Calculated properties

* amorphous form of InGaZnO₄, O atom (bonded to 1 In, 1 Ga and 1 Zn; 3.12 Å from the defect) at an O vacancy (charge +2; the missing O was bonded to 3 In and 1 Ga; nearest metals In at 2.1 Å, Ga at 2.3 Å, In at 2.5 Å, In at 3.0 Å and Ga at 3.3 Å): HSE06 on r2SCAN geometries (remark: such values missed their lab check; a learned potential made the glass; includes a lasting rearrangement of the glass) ¹⁷O quadrupole coupling C_Q (eQV_zz/h) 5.66 MHz
* amorphous 2:1:3 indium-gallium-zinc oxide, O atom (bonded to 2 In and 1 Zn at 1.96 to 2.21 Å), defect-free, quenched sample 1: r2SCAN (remark: such values missed their lab check; a learned potential made the glass) ¹⁷O quadrupole coupling C_Q (eQV_zz/h) 4.97 MHz, asymmetry ηQ of the quadrupole coupling tensor 0.41
* amorphous 2:2:1 indium-gallium-zinc oxide, O atom (bonded to 2 In and 2 Ga at 1.89 to 2.39 Å), defect-free, quenched sample 2: LAK on r2SCAN geometries (remark: such values missed their lab check; a learned potential made the glass) ¹⁷O quadrupole coupling C_Q (eQV_zz/h) 2.67 MHz
* amorphous 1:1:2 indium-gallium-zinc oxide, O atom (bonded to 1 Ga and 3 Zn; 2.90 Å from the defect) at an O vacancy (charge +2; the missing O was bonded to 1 In, 1 Ga and 2 Zn; nearest metals Zn at 1.7 Å, In at 2.3 Å, Ga at 2.5 Å, Zn at 3.1 Å and Zn at 3.3 Å): LAK on r2SCAN geometries (remark: such values missed their lab check; a learned potential made the glass; includes a lasting rearrangement of the glass) ¹⁷O quadrupole coupling C_Q (eQV_zz/h) 2.54 MHz